{"formula": "Y2Pd6P3", "sg": "P31m, #157", "case": "Hf on the Y site, sublattice concentration 1/6", "xc": "HSE06", "near-Fermi-level density of states (DOS, window half-width ≈ 0.4 eV) [states/eV per atom]": 0.371}
{"formula": "TaSi3C4", "sg": "P3m1, #156", "case": "N on the C site (site 3 of 4), sublattice concentration 1/16", "xc": "PBEsol", "remark": "doubtful: the average over energy may be far from the value at the Fermi level itself, and can even change the other way", "near-Fermi-level density of states (DOS, window half-width ≈ 0.4 eV) [states/eV per atom]": 0.332}
{"formula": "Au7Sb3", "sg": "C2/m, #12", "xc": "r²SCAN-L", "near-Fermi-level density of states (DOS, window half-width ≈ 0.4 eV) [states/eV per atom]": 0.367}
{"formula": "AgCuIn4", "sg": "Cccm", "case": "neutral Cu interstitial, 36-atom cell", "xc": "r²SCAN+SOC", "near-Fermi-level density of states (DOS, window half-width ≈ 0.4 eV) [states/eV per atom]": 0.329}
{"formula": "Ni2SnSb", "sg": "P-6m2", "case": "neutral Sn vacancy, 32-atom cell", "xc": "AM05", "near-Fermi-level density of states (DOS, window half-width ≈ 0.4 eV) [states/eV per atom]": 0.545}
{"formula": "Ti3Co2Pd2As4", "sg": "Pm", "case": "Pt substituting for Pd (10-fold site), 1 in 6", "xc": "HSE06", "near-Fermi-level density of states (DOS, window half-width ≈ 0.4 eV) [states/eV per atom]": 0.288}
{"formula": "NbRuCo4", "sg": "F-43m, #216", "case": "Al on the Co site, sublattice concentration 1/16", "xc": "HISS", "remark": "doubtful: the cells may be in different spin or electronic states, so their differences needn't come from the stated change", "near-Fermi-level density of states (DOS, window half-width ≈ 0.4 eV) [states/eV per atom]": 0.260, "electron spin polarization in an energy window around EF [%]": -28.82, "cell spin magnetic moment [μ_B]": 31.82, "largest atomic spin magnetic moment [μ_B]": 2.258}
{"formula": "MgLa3Al2", "sg": "P4/mmm, #123", "case": "Ga on the Al site, sublattice concentration 1/8", "xc": "OFR2", "near-Fermi-level density of states (DOS, window half-width ≈ 0.4 eV) [states/eV per atom]": 0.757}
{"formula": "Ta2W2S5Se3", "sg": "P3m1, #156", "case": "neutral antisite Ta on the W sublattice (site 1 of 2), 36-atom supercell", "xc": "HSE06+D3(BJ)", "near-Fermi-level density of states (DOS, window half-width ≈ 0.4 eV) [states/eV per atom]": 0.325}
{"formula": "Ta2W2MoN5", "sg": "P-6m2, #187", "xc": "LDA", "near-Fermi-level density of states (DOS, window half-width ≈ 0.4 eV) [states/eV per atom]": 0.377}
{"formula": "Au3Bi3In2", "sg": "Pmmm, #47", "xc": "OFR2", "near-Fermi-level density of states (DOS, window half-width ≈ 0.4 eV) [states/eV per atom]": 0.451}
{"formula": "Ta8Pt", "sg": "Fmmm", "case": "Ti substituting for Ta (next to 8 Ta), 1 in 32", "xc": "HSE12s", "near-Fermi-level density of states (DOS, window half-width ≈ 0.4 eV) [states/eV per atom]": 0.744}
{"formula": "Ta2W2S7Te", "sg": "P3m1, #156", "case": "Bi on the S site (site 5 of 7), sublattice concentration 1/21", "xc": "r²SCAN+D3(BJ)-ATM+SOC", "near-Fermi-level density of states (DOS, window half-width ≈ 0.4 eV) [states/eV per atom]": 0.304}
{"formula": "Ba6PtAu2Zn", "sg": "R3", "case": "neutral Pt interstitial, 30-atom cell", "xc": "PBEsol", "near-Fermi-level density of states (DOS, window half-width ≈ 0.4 eV) [states/eV per atom]": 0.719}
{"formula": "TaIr", "sg": "Pmma, #51", "case": "Cu on the Ta site (site 2 of 2), sublattice concentration 1/12", "xc": "PBEsol", "near-Fermi-level density of states (DOS, window half-width ≈ 0.4 eV) [states/eV per atom]": 0.708}
{"formula": "W3Si5C8", "sg": "Cm", "case": "Ga substituting for Si (site 5 of 5), 1 in 10", "xc": "AM05", "near-Fermi-level density of states (DOS, window half-width ≈ 0.4 eV) [states/eV per atom]": 0.211}
{"formula": "IrSn2", "sg": "Fm-3m, #225", "case": "Co on the Ir site, sublattice concentration 1/8", "xc": "HSE06", "near-Fermi-level density of states (DOS, window half-width ≈ 0.4 eV) [states/eV per atom]": 0.362}
{"formula": "Hf3ZrO", "sg": "Pm-3m, #221", "xc": "PBEsol", "near-Fermi-level density of states (DOS, window half-width ≈ 0.4 eV) [states/eV per atom]": 0.750}
{"formula": "PtNiCu2", "sg": "I-4m2, #119", "case": "Co on the Cu site (site 1 of 2), 25% Co-doped", "xc": "MN15-L", "remark": "doubtful: the average over energy may be far from the value at the Fermi level itself, and can even change the other way", "near-Fermi-level density of states (DOS, window half-width ≈ 0.4 eV) [states/eV per atom]": 0.895}
{"formula": "Mg2Rh5NiB2", "sg": "P4/mbm, #127", "case": "neutral antisite Mg on the Ni sublattice, 40-atom supercell", "xc": "HSE06", "near-Fermi-level density of states (DOS, window half-width ≈ 0.4 eV) [states/eV per atom]": 0.249, "electron spin polarization in an energy window around EF [%]": -1.63, "cell spin magnetic moment [μ_B]": 4.369, "largest atomic spin magnetic moment [μ_B]": 1.302}
{"formula": "Rb2KPdF6", "sg": "I4/m, #87", "case": "neutral missing Rb atom, 30-atom supercell", "xc": "r²SCAN-L", "near-Fermi-level density of states (DOS, window half-width ≈ 0.4 eV) [states/eV per atom]": 0.373}
{"formula": "Ru6IrAg", "sg": "P4/mmm", "case": "Cu substituting for Ag, 1 in 4", "xc": "HSE06", "near-Fermi-level density of states (DOS, window half-width ≈ 0.4 eV) [states/eV per atom]": 0.871}
{"formula": "PdNi7", "sg": "P4/mmm, #123", "xc": "r²SCAN", "near-Fermi-level density of states (DOS, window half-width ≈ 0.4 eV) [states/eV per atom]": 1.193, "electron spin polarization in an energy window around EF [%]": -74.30, "Voigt–Reuss–Hill shear modulus [GPa]": 97.11, "aggregate Young's modulus Y (VRH) [GPa]": 252.7, "stiffness matrix element C11 [GPa]": 359.1, "stiffness matrix element C12 [GPa]": 110.0}
{"formula": "Ag4Zn2Al", "sg": "Cmmm", "case": "neutral Zn-on-Al antisite, 28-atom cell", "xc": "HISS", "remark": "doubtful", "near-Fermi-level density of states (DOS, window half-width ≈ 0.4 eV) [states/eV per atom]": 0.223}
{"formula": "ScRhCuSi2", "sg": "I-4m2, #119", "case": "neutral antisite Si on the Rh sublattice, 25-atom supercell", "xc": "PBEsol", "near-Fermi-level density of states (DOS, window half-width ≈ 0.4 eV) [states/eV per atom]": 0.465}
{"formula": "CoNi5S8", "sg": "I-4m2, #119", "case": "neutral missing Ni atom (4-fold site), 28-atom supercell", "xc": "vdW-DF2", "near-Fermi-level density of states (DOS, window half-width ≈ 0.4 eV) [states/eV per atom]": 0.570}
{"formula": "Cr2Ta2C3", "sg": "P-1, #2", "case": "W on the Ta site, sublattice concentration 1/10", "xc": "HSEsol", "near-Fermi-level density of states (DOS, window half-width ≈ 0.4 eV) [states/eV per atom]": 0.323}
{"formula": "Nb2WReSe8", "sg": "Pmm2, #25", "case": "neutral antisite Re on the Nb sublattice (site 2 of 2), 24-atom supercell", "xc": "rVV10", "near-Fermi-level density of states (DOS, window half-width ≈ 0.4 eV) [states/eV per atom]": 0.363, "electron spin polarization in an energy window around EF [%]": -1.23, "cell spin magnetic moment [μ_B]": 0.782, "largest atomic spin magnetic moment [μ_B]": 0.150}
{"formula": "NiAu2Zn3", "sg": "P4/mmm, #123", "xc": "PBEsol", "near-Fermi-level density of states (DOS, window half-width ≈ 0.4 eV) [states/eV per atom]": 0.352, "Voigt–Reuss–Hill shear modulus [GPa]": 27.30, "aggregate Young's modulus Y (VRH) [GPa]": 77.22, "stiffness matrix element C11 [GPa]": 157.7, "stiffness matrix element C12 [GPa]": 151.0, "stiffness matrix element C13 [GPa]": 141.9}
{"formula": "TiBi4", "sg": "C2/c, #15", "case": "Zr on the Ti site, sublattice concentration 1/6", "xc": "r²SCAN+SOC", "near-Fermi-level density of states (DOS, window half-width ≈ 0.4 eV) [states/eV per atom]": 0.678}
{"formula": "YZrCu4Si4", "sg": "P4/mmm, #123", "case": "Fe on the Cu site, 6.25% Fe-doped", "xc": "HSE12s", "near-Fermi-level density of states (DOS, window half-width ≈ 0.4 eV) [states/eV per atom]": 0.181, "electron spin polarization in an energy window around EF [%]": -6.64, "cell spin magnetic moment [μ_B]": 1.999, "largest atomic spin magnetic moment [μ_B]": 2.491}
{"formula": "TaNb3W8", "sg": "Cm, #8", "xc": "r²SCAN", "near-Fermi-level density of states (DOS, window half-width ≈ 0.4 eV) [states/eV per atom]": 0.450, "Voigt–Reuss–Hill shear modulus [GPa]": 121.5, "aggregate Young's modulus Y (VRH) [GPa]": 317.0, "energy relative to the composition-weighted average of TaW2 and NbW2 in their Cmcm forms [meV per atom]": 0.297, "Poisson's ratio (Voigt–Reuss–Hill average)": 0.304, "polycrystalline P-wave velocity [km s⁻¹]": 5.168}